Computed values

Q: What does r2SCAN+U give for tetragonal Rb2NiO2 (space group I4/mmm, tetragonal)?
A: The highest phonon frequency is 887 cm-1, the highest longitudinal phonon frequency at gamma is 887 cm-1, the mean phonon frequency is 210 cm-1, the Debye temperature of the mean phonon frequency is 402 K, the widest phonon gap is 439 cm-1 and the zero point energy is 39.0 meV/atom.

Task: estimate the HSE06 + SOC result for holes in orthorhombic MgSeO3 (magnesium selenite) (space group Pnma, orthorhombic).
Answer: Seebeck coefficient at 300 K (doping 1e+18 per cm³) 661 μV/K, Seebeck coefficient at 300 K (doping 1e+19 per cm³) 463 μV/K, Seebeck coefficient at 300 K (doping 1e+20 per cm³) 270 μV/K and Seebeck coefficient at 300 K (doping 1e+21 per cm³) 101 μV/K

Task: estimate the DFT (r2SCAN) result for triclinic BaNpO4(OH)·H2O (space group P-1, triclinic).
Answer: isochoric specific heat at 298 K 0.387 J/(g K)

Q: What does DFT (r2SCAN) give for rhombohedral KErO2 (space group R-3m, rhombohedral) (remark: without LO-TO splitting)?
A: The highest zone-center phonon is 496 cm⁻¹.

Q: What does r2SCAN+U give for orthorhombic NiCoGeO4 (space group Imma, orthorhombic)?
A: The rms displacement at 298 K (Ge, a) is 0.056 Å, the rms displacement at 298 K (Ge, b) is 0.056 Å, the rms displacement at 298 K (Ge, c) is 0.057 Å, the rms displacement at 298 K (O, a) is 0.070 Å, the rms displacement at 298 K (O, b) is 0.070 Å and the rms displacement at 298 K (O, c) is 0.070 Å.

Q: What does r2SCAN and r2SCAN+rVV10 give for hexagonal CsMgCl3 (cesium magnesium chloride) (space group P63/mmc, hexagonal)?
A: The electronic permittivity is 2.68, the ionic permittivity is 3.62, the refractive index is 1.64, the birefringence is 0.008, the reflectance below the gap is 0.059 and the electronic polarisability is 11.8 Å³ per formula unit.

Q: What does HSE06 + SOC give for free carriers (electrons) in orthorhombic ordered Hg0.5Cd0.5Se (space group Pmn21, orthorhombic)?
A: The Seebeck coefficient at 900 K (doping 1e+18 per cm³) is -272 μV/K and the Seebeck coefficient at 900 K (doping 1e+19 per cm³) is -134 μV/K.

Q: What does DFT (r2SCAN) give for cubic SrMgNiH4 (space group P213, cubic)?
A: The powder d is 14.0 pm/V, the largest d with pump and harmonic polarised alike is 19.2 pm/V, the refractive index is 2.52 and the Miller ratio is 0.092 pm/V.